Relaxed structures from a DFT study of Ta on Si's site at the C core of the 30° Shockley partial in SiC (F-43m)

They can include metastable forms and reference structures, such as a clean host or a free molecule. Learned potentials proposed many of the starting structures, and made any amorphous part.

The defect in the dipole's cell (C288Si287Ta, net moment 1 μB), relaxed in r2SCAN:
576
Lattice="16.4965 -15.1155 0.7512 15.6266 15.1155 -0.6638 0 0 12.3218" pbc="T T T"
C 9.61 7.23 -0.271
Si 20.343 5.344 -0.169
C 20.324 7.222 -0.175
Si 11.407 7.853 -0.189
Si 22.094 7.856 -0.231
C 11.424 9.748 -0.168
C 16.856 2.197 -0.056
Si 13.279 2.827 -0.093
Si 18.62 2.829 -0.081
C 13.228 4.712 -0.143
C 18.575 4.712 -0.126
Si 15.008 5.336 -0.123
C 14.989 7.222 -0.133
Si 16.768 7.846 -0.13
C 16.769 9.73 -0.105
Si 13.22 10.369 -0.108
Si 18.545 10.35 -0.127
C 18.561 12.228 -0.076
Si 11.68 0.304 0.026
C 13.267 12.26 -0.037
Si 15.065 12.896 -0.018
C 9.993 -0.356 0.081
Si 9.99 -2.251 0.208
Si 20.633 -2.188 0.178
C 22.521 -5.332 0.319
Si 8.258 -4.828 0.35
C 8.28 -3.014 0.327
C 24.322 -2.76 0.333
C 6.465 -5.395 0.448
Si 24.316 -4.681 0.388
Si 4.701 -2.278 0.509
C 4.712 -0.423 0.564
Si 26.149 -2.174 0.653
Si 3.053 0.303 0.739
C 31.677 -0.323 0.846
Si 29.925 0.317 0.898
C 3.244 2.201 0.926
C 26.303 -0.286 0.955
Si 5.059 2.83 0.994
C 7.433 -0.543 1.073
Si 26.524 2.893 1.135
C 5.101 4.723 1.066
C 26.547 4.764 1.166
Si 6.913 5.325 1.196
Si 8.712 7.877 1.242
C 8.793 2.154 1.327
C 24.753 2.346 1.255
C 10.532 4.707 1.33
Si 22.997 5.386 1.284
C 22.986 7.253 1.291
Si 10.576 2.814 1.385
Si 21.274 2.844 1.399
C 15.907 4.71 1.426
C 21.238 4.727 1.363
Si 12.32 5.336 1.381
Si 17.681 5.338 1.415
C 12.308 7.227 1.365
C 17.661 7.222 1.406
Si 19.436 7.849 1.377
Si 14.096 7.851 1.404
C 14.107 9.741 1.432
C 19.433 9.731 1.397
Si 15.893 10.367 1.446
C 23.088 -0.31 1.489
Si 9.012 0.268 1.537
Si 19.602 0.32 1.549
C 14.184 2.196 1.471
C 19.518 2.204 1.464
Si 15.955 2.825 1.472
C 15.932 12.257 1.509
Si 17.719 12.888 1.495
C 12.528 -0.323 1.609
C 17.846 -0.318 1.581
Si 14.282 0.31 1.578
Si 24.727 0.528 1.591
C 14.401 -12.903 1.694
Si 16.185 -12.272 1.676
C 16.232 -10.382 1.733
Si 18.019 -9.755 1.747
C 14.448 -5.347 1.747
Si 16.221 -4.719 1.736
C 16.174 -2.834 1.684
Si 12.61 -2.208 1.696
Si 17.943 -2.202 1.682
Si 12.692 -9.737 1.778
C 12.692 -7.857 1.792
C 18.033 -7.864 1.767
Si 14.466 -7.231 1.763
Si 19.821 -7.236 1.803
C 19.812 -5.346 1.781
Si 10.889 -4.734 1.805
Si 21.599 -4.711 1.829
C 10.855 -2.851 1.764
C 21.557 -2.822 1.763
Si 7.374 -2.297 1.806
Si 23.334 -2.159 1.784
C 23.419 -7.882 1.922
Si 9.139 -7.251 1.89
C 9.128 -5.384 1.897
C 25.222 -5.328 1.964
Si 5.58 -4.759 2.005
C 5.587 -2.872 2.032
Si 27.028 -4.725 2.112
C 27.066 -2.833 2.188
Ta 5.843 0.284 2.18
Si 28.883 -2.216 2.263
C 2.186 -0.329 2.28
Si 0.438 0.313 2.326
C 29.028 -0.323 2.416
Si 27.296 0.323 2.504
C 27.379 2.224 2.645
C 6.026 2.297 2.578
Si 25.663 5.384 2.728
Si 7.857 2.788 2.809
Si 23.892 2.947 2.823
C 7.836 4.696 2.776
C 23.879 4.798 2.812
Si 9.622 5.338 2.844
C 9.617 7.24 2.81
Si 22.097 7.866 2.846
C 22.165 2.224 2.939
C 13.224 4.708 2.939
Si 20.346 5.348 2.911
C 14.99 7.223 2.948
C 20.327 7.229 2.905
Si 11.41 7.86 2.892
C 11.424 9.755 2.913
Si 22.225 0.332 3.04
C 11.487 2.186 2.967
C 16.859 2.197 3.023
Si 13.27 2.82 2.99
Si 18.622 2.831 2.998
C 18.577 4.715 2.954
Si 15.006 5.335 2.958
Si 16.771 7.849 2.951
C 16.776 9.737 2.976
Si 13.218 10.373 2.975
Si 18.556 10.361 2.957
C 13.259 12.264 3.047
C 18.589 12.25 3.011
C 15.193 -0.32 3.123
C 20.487 -0.31 3.117
Si 11.582 0.303 3.121
Si 16.947 0.312 3.107
Si 15.056 12.897 3.065
C 17.06 -12.905 3.206
Si 18.856 -12.275 3.223
C 13.512 -2.84 3.236
C 18.855 -2.832 3.247
Si 15.273 -2.206 3.211
C 9.783 -0.342 3.193
Si 13.529 -12.266 3.253
C 13.569 -10.376 3.302
C 18.908 -10.383 3.289
Si 20.703 -9.756 3.35
Si 15.348 -9.749 3.282
C 15.356 -7.861 3.3
Si 11.804 -7.235 3.344
Si 17.137 -7.234 3.302
C 11.788 -5.357 3.331
C 17.122 -5.347 3.286
Si 13.554 -4.723 3.287
Si 18.903 -4.718 3.304
Si 9.944 -2.219 3.297
Si 20.63 -2.194 3.263
C 10.035 -7.868 3.403
C 20.723 -7.861 3.359
Si 22.519 -7.235 3.434
C 22.523 -5.327 3.399
Si 8.222 -4.736 3.438
C 8.183 -2.818 3.429
C 24.332 -2.749 3.41
C 6.459 -5.374 3.527
Si 24.32 -4.675 3.467
Si 4.746 -2.255 3.645
Si 26.18 -2.185 3.73
Si 3.094 0.311 3.842
C 4.83 -0.386 3.855
C 31.651 -0.322 3.933
C 26.419 -0.318 4.046
Si 29.904 0.317 3.988
Si 24.774 0.526 3.955
C 3.258 2.21 4.004
Si 5.072 2.853 4.098
Si 26.539 2.9 4.22
C 5.101 4.738 4.157
C 26.553 4.768 4.247
C 24.783 2.34 4.34
Si 6.912 5.333 4.276
Si 8.712 7.879 4.323
C 8.763 2.141 4.428
C 10.525 4.699 4.414
C 21.236 4.728 4.443
Si 22.995 5.389 4.37
C 12.306 7.224 4.445
C 22.985 7.255 4.37
C 14.186 2.195 4.549
C 19.514 2.205 4.544
Si 10.562 2.801 4.477
Si 21.27 2.846 4.482
C 15.907 4.71 4.506
Si 12.317 5.332 4.463
Si 17.681 5.338 4.495
C 17.66 7.221 4.486
Si 19.434 7.846 4.458
Si 14.095 7.85 4.485
C 14.107 9.74 4.511
C 19.43 9.725 4.481
Si 15.893 10.368 4.526
C 23.198 -0.273 4.595
Si 14.284 0.309 4.638
Si 19.59 0.32 4.639
Si 15.956 2.824 4.551
C 15.93 12.258 4.586
Si 17.713 12.896 4.573
C 12.531 -0.327 4.655
C 17.839 -0.318 4.665
C 14.394 -12.902 4.775
Si 16.179 -12.27 4.757
C 16.23 -10.38 4.814
Si 18.017 -9.75 4.829
C 18.034 -7.86 4.847
Si 14.468 -7.231 4.844
C 14.448 -5.347 4.829
Si 16.221 -4.719 4.817
C 10.857 -2.858 4.82
C 16.173 -2.834 4.766
C 21.575 -2.808 4.843
Si 12.61 -2.212 4.763
Si 17.941 -2.203 4.764
Si 8.915 0.264 4.8
Si 12.696 -9.735 4.859
C 12.695 -7.855 4.874
Si 9.138 -7.251 4.95
Si 19.822 -7.231 4.886
C 9.128 -5.385 4.942
C 19.816 -5.339 4.862
Si 10.891 -4.738 4.872
Si 21.605 -4.702 4.91
Si 23.364 -2.14 4.872
C 23.419 -7.876 5.002
C 25.221 -5.326 5.046
Si 5.577 -4.775 5.098
Si 7.334 -2.293 5.08
Si 27.026 -4.725 5.198
C 5.58 -2.912 5.15
C 27.061 -2.833 5.282
C 2.167 -0.322 5.348
Si 28.876 -2.209 5.352
Si 0.429 0.318 5.397
Si 5.697 0.293 5.413
C 29.003 -0.315 5.52
Si 27.249 0.336 5.604
C 5.952 2.183 5.633
C 7.327 -0.487 5.673
C 27.378 2.229 5.731
Si 25.659 5.385 5.807
Si 7.802 2.763 5.883
Si 23.897 2.905 5.891
C 7.81 4.677 5.855
C 23.883 4.776 5.886
Si 9.609 5.325 5.925
C 9.61 7.232 5.89
Si 22.096 7.855 5.928
C 11.506 2.186 6.046
C 22.162 2.224 6.014
C 13.227 4.711 6.019
C 18.575 4.712 6.035
Si 15.008 5.337 6.039
Si 20.343 5.344 5.992
C 14.989 7.223 6.028
C 20.325 7.222 5.986
Si 16.77 7.849 6.032
Si 11.407 7.854 5.973
C 11.424 9.748 5.993
Si 18.55 10.36 6.036
Si 22.259 0.343 6.102
C 16.856 2.196 6.104
Si 13.278 2.825 6.069
Si 18.62 2.829 6.079
C 16.773 9.736 6.056
Si 13.22 10.37 6.054
C 18.567 12.247 6.09
C 13.265 12.261 6.125
Si 15.062 12.897 6.146
C 15.177 -0.32 6.204
C 20.504 -0.304 6.18
Si 11.666 0.3 6.19
Si 16.938 0.311 6.188
C 17.057 -12.901 6.283
Si 13.527 -12.266 6.337
Si 18.855 -12.269 6.301
C 13.503 -2.837 6.316
C 18.859 -2.83 6.326
Si 15.267 -2.205 6.291
Si 20.634 -2.187 6.339
C 9.969 -0.362 6.253
C 13.569 -10.377 6.384
C 18.906 -10.378 6.369
Si 20.701 -9.752 6.434
Si 15.348 -9.749 6.364
C 15.357 -7.861 6.381
C 20.721 -7.858 6.444
Si 11.801 -7.233 6.424
Si 17.138 -7.234 6.384
C 11.78 -5.353 6.411
C 17.124 -5.346 6.366
Si 13.549 -4.721 6.367
Si 18.904 -4.717 6.385
Si 9.988 -2.252 6.372
C 10.027 -7.857 6.482
Si 22.517 -7.235 6.516
C 22.521 -5.329 6.481
Si 8.256 -4.817 6.513
Si 24.316 -4.679 6.549
C 8.273 -2.995 6.499
C 24.322 -2.759 6.494
C 6.467 -5.398 6.608
Si 4.705 -2.236 6.709
Si 26.149 -2.173 6.814
C 4.725 -0.339 6.855
Si 3.037 0.319 6.921
C 31.669 -0.322 7.015
C 26.303 -0.286 7.115
Si 29.92 0.318 7.062
C 3.233 2.212 7.087
Si 5.056 2.824 7.16
C 5.098 4.717 7.233
Si 26.524 2.893 7.296
C 26.547 4.763 7.326
C 7.366 -0.504 7.423
C 24.752 2.346 7.416
Si 6.906 5.322 7.358
Si 22.998 5.383 7.443
C 22.988 7.248 7.449
Si 8.71 7.874 7.404
C 8.788 2.145 7.481
Si 10.57 2.809 7.546
C 10.528 4.702 7.491
C 21.238 4.725 7.523
Si 12.317 5.334 7.542
C 12.306 7.225 7.526
Si 19.435 7.847 7.537
C 14.185 2.195 7.632
C 19.518 2.204 7.624
Si 15.955 2.825 7.633
Si 21.274 2.843 7.56
C 15.907 4.71 7.587
Si 17.681 5.338 7.576
C 17.66 7.221 7.566
Si 14.095 7.851 7.566
C 14.106 9.741 7.593
C 19.433 9.727 7.557
Si 15.892 10.368 7.608
C 17.847 -0.318 7.741
C 23.088 -0.31 7.65
Si 9.003 0.266 7.715
Si 14.283 0.309 7.736
Si 19.602 0.319 7.709
C 15.931 12.258 7.671
Si 17.717 12.893 7.659
Si 16.182 -12.27 7.839
C 16.175 -2.834 7.844
Si 17.943 -2.203 7.842
C 12.53 -0.326 7.765
Si 24.727 0.528 7.752
C 14.399 -12.902 7.856
C 16.23 -10.38 7.896
Si 18.016 -9.752 7.912
Si 12.692 -9.738 7.938
C 18.032 -7.862 7.93
Si 14.466 -7.231 7.924
C 14.448 -5.348 7.908
C 19.811 -5.344 7.945
Si 16.221 -4.719 7.896
C 10.86 -2.857 7.922
C 21.557 -2.822 7.925
Si 12.613 -2.211 7.854
Si 23.334 -2.158 7.946
C 12.693 -7.857 7.953
Si 9.14 -7.254 8.047
Si 19.819 -7.234 7.969
Si 10.892 -4.739 7.963
Si 21.598 -4.71 7.992
Si 7.362 -2.312 7.984
C 23.417 -7.883 8.084
C 9.131 -5.388 8.052
C 25.22 -5.33 8.126
Si 5.58 -4.771 8.163
C 5.592 -2.9 8.191
Si 27.026 -4.727 8.273
C 27.064 -2.834 8.349
Si 5.796 0.269 8.288
Si 28.881 -2.217 8.425
C 2.178 -0.328 8.448
Si 0.433 0.314 8.494
C 29.024 -0.323 8.579
Si 27.293 0.323 8.666
C 5.992 2.15 8.686
C 27.377 2.224 8.807
Si 7.822 2.744 8.948
C 7.816 4.664 8.932
Si 25.663 5.382 8.888
Si 23.892 2.946 8.984
C 23.879 4.797 8.973
Si 9.61 5.321 9.004
C 9.61 7.228 8.97
Si 22.099 7.858 9.005
C 11.489 2.183 9.125
C 22.165 2.223 9.1
C 13.223 4.707 9.099
C 18.577 4.713 9.114
Si 15.006 5.335 9.119
Si 20.345 5.346 9.071
C 14.989 7.222 9.108
C 20.326 7.225 9.065
Si 16.771 7.849 9.112
Si 11.405 7.854 9.053
C 16.778 9.738 9.136
C 11.421 9.75 9.074
Si 13.216 10.37 9.135
Si 18.559 10.362 9.115
Si 22.224 0.331 9.201
C 16.86 2.197 9.183
Si 13.271 2.819 9.15
Si 18.622 2.83 9.159
C 13.257 12.262 9.208
C 18.599 12.254 9.166
Si 15.054 12.896 9.226
C 9.81 -0.349 9.345
C 15.196 -0.321 9.281
C 20.487 -0.31 9.278
Si 11.596 0.3 9.279
Si 16.948 0.311 9.267
C 17.057 -12.904 9.368
Si 13.528 -12.265 9.415
Si 18.854 -12.276 9.385
Si 15.346 -9.749 9.444
C 17.121 -5.346 9.448
Si 13.554 -4.723 9.447
C 13.514 -2.841 9.396
C 18.854 -2.831 9.409
Si 15.274 -2.206 9.371
Si 20.629 -2.194 9.425
C 13.567 -10.376 9.464
C 18.905 -10.384 9.453
Si 20.703 -9.765 9.513
C 15.355 -7.86 9.462
C 20.722 -7.866 9.523
Si 11.804 -7.237 9.504
Si 17.136 -7.234 9.465
C 11.789 -5.36 9.491
Si 18.902 -4.717 9.466
Si 9.952 -2.227 9.453
C 10.035 -7.871 9.562
Si 22.517 -7.239 9.596
C 22.522 -5.329 9.56
Si 8.226 -4.752 9.594
Si 24.318 -4.678 9.628
C 8.193 -2.844 9.579
C 24.331 -2.75 9.571
C 6.462 -5.388 9.683
Si 4.768 -2.253 9.775
Si 26.178 -2.186 9.892
C 4.938 -0.357 9.867
Si 3.141 0.296 9.974
C 31.647 -0.324 10.095
Si 24.773 0.526 10.117
C 26.417 -0.319 10.209
Si 29.901 0.317 10.15
C 3.261 2.193 10.16
Si 5.075 2.798 10.23
C 5.108 4.7 10.307
Si 26.538 2.901 10.382
C 26.552 4.769 10.409
Si 6.91 5.316 10.434
C 24.782 2.34 10.502
Si 22.995 5.388 10.532
C 22.985 7.253 10.532
Si 8.71 7.873 10.483
C 8.76 2.125 10.576
Si 10.559 2.797 10.631
Si 21.269 2.845 10.643
C 10.522 4.693 10.573
C 21.236 4.727 10.604
Si 12.314 5.329 10.623
C 12.304 7.222 10.605
C 17.659 7.219 10.647
Si 14.094 7.848 10.645
Si 19.434 7.843 10.617
C 19.43 9.72 10.639
C 14.188 2.195 10.709
C 19.514 2.204 10.705
Si 15.957 2.825 10.711
C 15.907 4.709 10.666
Si 17.681 5.336 10.655
C 14.106 9.738 10.671
Si 15.892 10.365 10.686
C 15.931 12.256 10.744
Si 17.718 12.889 10.727
C 12.542 -0.327 10.814
C 17.838 -0.318 10.826
C 23.196 -0.274 10.756
Si 14.29 0.309 10.798
Si 19.59 0.32 10.8
C 14.393 -12.902 10.937
Si 16.178 -12.271 10.918
C 16.172 -2.834 10.928
Si 12.613 -2.212 10.923
Si 17.94 -2.202 10.925
Si 8.953 0.252 10.935
C 16.229 -10.38 10.976
Si 18.016 -9.752 10.991
Si 12.694 -9.734 11.021
C 12.693 -7.855 11.036
C 18.033 -7.861 11.009
Si 14.466 -7.23 11.006
Si 19.821 -7.234 11.046
C 14.447 -5.346 10.991
C 19.815 -5.341 11.023
Si 10.891 -4.741 11.032
Si 16.22 -4.719 10.979
C 10.861 -2.86 10.979
C 21.574 -2.809 11.004
Si 23.363 -2.141 11.033
Si 9.14 -7.257 11.11
C 9.131 -5.394 11.1
Si 21.604 -4.704 11.071
C 23.417 -7.888 11.162
C 25.219 -5.331 11.206
Si 5.579 -4.787 11.247
Si 7.355 -2.33 11.214
C 5.59 -2.929 11.286
Si 27.024 -4.728 11.358
C 27.06 -2.835 11.443
Si 28.875 -2.211 11.513
C 2.186 -0.329 11.483
Si 0.441 0.314 11.547
Si 5.743 0.252 11.498
C 7.386 -0.522 11.733
C 29.002 -0.317 11.681
Si 27.248 0.335 11.766
C 5.968 2.152 11.797
C 27.378 2.229 11.892
Si 7.811 2.755 12.04
C 7.812 4.67 12.014
C 23.882 4.776 12.049
Si 25.658 5.386 11.969
Si 23.897 2.905 12.053
Si 9.61 5.323 12.085
C 11.507 2.189 12.204
C 22.162 2.225 12.176
C 20.503 -0.304 12.342
Si 22.258 0.343 12.263
C 17.062 -12.906 12.441
C 15.178 -0.319 12.367
Si 16.938 0.311 12.35
Si 13.527 -12.266 12.499
Si 18.861 -12.281 12.457
C 13.568 -10.377 12.545
C 18.909 -10.388 12.527
Si 15.347 -9.749 12.525
C 15.357 -7.861 12.542
Si 17.137 -7.234 12.545
C 17.123 -5.346 12.527
Si 13.548 -4.72 12.529
Si 18.904 -4.717 12.545
C 13.502 -2.835 12.479
C 18.858 -2.83 12.487
Si 15.266 -2.204 12.453
Si 20.704 -9.765 12.584
C 10.026 -7.857 12.645
C 20.723 -7.867 12.598
Si 11.799 -7.232 12.586
C 11.779 -5.351 12.574
Si 22.518 -7.24 12.674
